Calculated properties

When hexagonal Li2ZnSi in P63/mmc, No. 194 is calculated with r²SCAN, the G-modulus is 46 GPa and the Young's modulus (Y) is 105 GPa.
When tetragonal ZrGaAl2 in P4/mmm, No. 123 is calculated with RPA on RPBE's orbitals, for r²SCAN's lowest face, the surface formation energy calculated within the random-phase approximation (RPA) is 1.07 J/m².
When the (211) surface of Mn2WSi in Fm-3m (no spin) is calculated with r²SCAN, the vacuum work function is 4.3 eV.
When a triclinic Ru4SnGe2Si(021) slab in P1, No. 1 is calculated with r²SCAN, the surface energy per unit area is 1.7 J/m².
When olivine-type LiScSiO4 is calculated with r²SCAN, the crystallographic density D_x is 3.20 g/cm^3, the formation energy ΔE_cp relative to the most competing phases is -14 meV per atom and the atomization energy per atom is 6.32 eV/atom.
We ran r²SCAN on hexagonal YRh2 in P63/mmc, No. 194 and found that its magnetization M is 0.0 μB/atom.
We ran r²SCAN on LaFe3Si2 in P63/mmc and found that its cell volume per atom is 16 Å3/atom.
When the (11-20) surface of AcAt3 in P63/m is calculated with r²SCAN+rVV10 (remark: perhaps lowered by a distortion), the surface energy per unit area is 0.2 J/m².
We ran HSE on cubic ordered ZnTe0.75Se0.25 in P-43m, No. 215 and found that its valence band complexity factor N_v*K* from HSE06 is 2.0, its m_h* in the lightest direction (HSE06) is 0.49 m0, its m_h* in the heaviest direction (HSE06) is 0.49 m0, its minimum vertical separation between the two highest valence bands near the VBM (HSE06) is 0.00 eV, its assured HSE06 complexity factor for holes is 2.0 and its assured hole density-of-states effective mass (HSE06) is 0.77 m0.
We ran r²SCAN+rVV10 on the (100) surface of Mg4ZnO5 in C2/c and found that its surface energy per unit area is 1.2 J/m².
When cubic InAt in Fm-3m, No. 225 is calculated with HSE, the cell volume per atom is 45 Å3/atom.
When the (212) surface of TiMo2Au in P42/mmc is calculated with r²SCAN, the vacuum work function is 4.3 eV.
When MnCoOsAl in F-43m is calculated with r²SCAN, the magnetization M is 0.0 μB/atom.
We ran r²SCAN on orthorhombic La2SiO2N2 in Pnma, No. 62 and found that its cell volume per atom is 14 Å3/atom.
When Li2BiTaO6 in Pc is calculated with HSE, the calculated band gap is 2.6 eV.
When cubic CuPS in P213, No. 198 is calculated with HSE, the calculated band gap is 0.0 eV.